Zr2CN [P-6m2, hexagonal] was studied in LDA, where its electronic density of states near the Fermi level (within about 0.2 eV) equals 0.228 states/eV per atom.
Within rev-vdW-DF2, antiperovskite Ti3AlC is found to have an electronic density of states near the Fermi level (within about 0.2 eV) of 0.601 states/eV per atom.
Within PBEsol, AlB2-type NbB2 (uniaxially strained by -0.5% along [0001]) is found to have an electronic density of states near the Fermi level (within about 0.2 eV) of 0.329 states/eV per atom, an avg. Fermi velocity v_F of 8.315 10⁵ m/s, a ħω_p (directional average) of 8.510 eV, a Drude plasma frequency for light polarized in the basal plane of 8.377 eV, an unscreened plasma frequency along c of 8.771 eV and a direction-averaged resistivity scaling figure of merit (ρ_0λ) of 6.051 10⁻¹⁶ Ω m².
Within r2SCAN, YCd [Pm-3m, cubic] is found to have an electronic density of states near the Fermi level (within about 0.2 eV) of 0.839 states/eV per atom and an avg. Fermi velocity v_F of 4.316 10⁵ m/s.
Within PBE, Nb3Sb [Pm-3n] (remark: doubtful) is found to have an electronic density of states near the Fermi level (within about 0.2 eV) of 0.486 states/eV per atom.
LaB6 [Pm-3m, cubic] (-2.4% (001) biaxial strain) was studied in r2SCAN, where its electronic density of states near the Fermi level (within about 0.2 eV) equals 0.118 states/eV per atom, its elastic strain energy equals 19.89 meV per atom and its half-trace of the in-plane stress tensor (compression negative) equals -13.71 GPa.
D022 TaAl3 was studied in AM05, where its electronic density of states near the Fermi level (within about 0.2 eV) equals 0.159 states/eV per atom and its avg. Fermi velocity v_F equals 3.518 10⁵ m/s.
Within PBE, ZrHfCN [P4/mmm, tetragonal] is found to have an electronic density of states near the Fermi level (within about 0.2 eV) of 0.229 states/eV per atom and an avg. Fermi velocity v_F of 8.683 10⁵ m/s.
Within PW91, CuIn2 [I4/mcm, tetragonal] (with the lattice vectors of AgIn2) is found to have an electronic density of states near the Fermi level (within about 0.2 eV) of 0.404 states/eV per atom.
L12 TiPd3 [Pm-3m, cubic] (with the lattice vectors of TiZn3) was studied in LAK (remark: doubtful), where its electronic density of states near the Fermi level (within about 0.2 eV) equals 0.344 states/eV per atom.
Ba [Im-3m] was studied in optB86b-vdW, where its electronic density of states near the Fermi level (within about 0.2 eV) equals 1.239 states/eV per atom and its avg. Fermi velocity v_F equals 4.025 10⁵ m/s.
Within PBEsol+D3(BJ), PbBe2P2 [P-3m1, trigonal] is found to have an electronic density of states near the Fermi level (within about 0.2 eV) of 0.184 states/eV per atom.
A15 Mo3Al [Pm-3n, cubic] (under 6 GPa pressure) was studied in r2SCAN, where its electronic density of states near the Fermi level (within about 0.2 eV) equals 0.407 states/eV per atom.
Ti2CS [P63/mmc] (-1% biaxial strain in the (0001) plane) was studied in r2SCAN, where its electronic density of states near the Fermi level (within about 0.2 eV) equals 0.241 states/eV per atom, its elastic strain energy equals 3.078 meV per atom and its half-trace of the in-plane stress tensor (compression negative) equals -4.077 GPa.
LiAgGe [P63/mmc, hexagonal] was studied in PBE+D3(BJ), where its electronic density of states near the Fermi level (within about 0.2 eV) equals 0.294 states/eV per atom.
InBAs2 [P-4m2] was studied in PBE (remark: doubtful), where its electronic density of states near the Fermi level (within about 0.2 eV) equals 0.033 states/eV per atom.
β-La was studied in vdW-DF2, where its electronic density of states near the Fermi level (within about 0.2 eV) equals 2.033 states/eV per atom and its avg. Fermi velocity v_F equals 3.455 10⁵ m/s.
SrSi [Cmcm, orthorhombic] (with the lattice vectors of CaSi) was studied in RPBE, where its electronic density of states near the Fermi level (within about 0.2 eV) equals 0.345 states/eV per atom and its avg. Fermi velocity v_F equals 3.820 10⁵ m/s.
beta-LiAl [Fd-3m] was studied in PBE+D4, where its electronic density of states near the Fermi level (within about 0.2 eV) equals 0.174 states/eV per atom and its avg. Fermi velocity v_F equals 5.494 10⁵ m/s.
Within PBEsol, hcp Zn (+1.2% (0001) biaxial strain) (remark: doubtful: the average over energy may be far from the value at the Fermi level itself, and can even change the other way) is found to have an electronic density of states near the Fermi level (within about 0.2 eV) of 0.217 states/eV per atom.
TaNbN [P3m1] was studied in rVV10, where its electronic density of states near the Fermi level (within about 0.2 eV) equals 0.450 states/eV per atom and its avg. Fermi velocity v_F equals 5.773 10⁵ m/s.
RhNiAl2 [P4/mmm, tetragonal] was studied in LDA, where its electronic density of states near the Fermi level (within about 0.2 eV) equals 0.419 states/eV per atom and its avg. Fermi velocity v_F equals 4.654 10⁵ m/s.
Within LDA, Ga2NP [P3m1, trigonal] is found to have an electronic density of states near the Fermi level (within about 0.2 eV) of 0.085 states/eV per atom.
Within revPBE, osbornite (TiN) is found to have an electronic density of states near the Fermi level (within about 0.2 eV) of 0.406 states/eV per atom and an avg. Fermi velocity v_F of 7.280 10⁵ m/s.